According to HSE06 ΔSCF, a Si atom (bonded to 3 O at 1.63 to 1.65 Å and 1 Si at 2.40 Å; 1.5 Å from the defect's centre; 1.3 Å into the amorphous SiO2 from the interface) at an O vacancy (charge 0; 2.7 Å into the amorphous SiO2 from the interface) in a stack of SiO2 on Si(001) (model 3) (remark: atoms' shifts narrowly missed their lab check; one small model of the interface; the frozen core made Si's shifts 12% too large in test molecules; includes this model's interface dipole) has a core-level Si 2p binding-energy shift (relative to the mean line inside the Si without the defect) of 3.10 eV.
According to HSE06 ΔSCF on r2SCAN geometries, a N interstitial defect complexed with substitutional S (Nᵢ–S_Si) in diamond cubic silicon (space group Fd3̄m, cubic) (charge +1, atom: Si with 1 S at 2.33 Å and 3 Si at 2.34 to 2.38 Å, 2.3 Å from the defect) (remark: such values missed their lab check; one k-point can split like atoms by about 0.3 eV; the frozen core may make Si's shifts 10 to 20% too large) has a core-level Si 2p binding-energy shift (relative to the perfect crystal) of 1.30 eV.